Calculated properties

When MoSi2-type OsAl₂ is calculated with r2SCAN, the D_calc is 9.79 g/cm³ and the cohesive energy is 5.73 eV/atom.
We ran r2SCAN+rVV10 on Tl2BaSnTe4 (Ama2) and found that its D_calc is 6.90 g/cm³, its formation energy ΔEcp relative to the most competing phases is -6 meV/atom and its cohesive energy is 3.32 eV/atom.